DFT results

Calculations on hcp Ca with LAK (remark: not checked against measurements) yield a ballistic conductance per unit area across the (0001) plane of 0.501 ×10¹⁵ S/m², a ballistic conductance per unit area across the (10-10) plane of 0.454 ×10¹⁵ S/m², a ballistic conductance per unit area across the (11-20) plane of 0.457 ×10¹⁵ S/m², a ballistic conductance per unit area across the (10-11) plane of 0.479 ×10¹⁵ S/m² and an orientation-averaged ballistic conductance per unit area of 0.478 ×10¹⁵ S/m².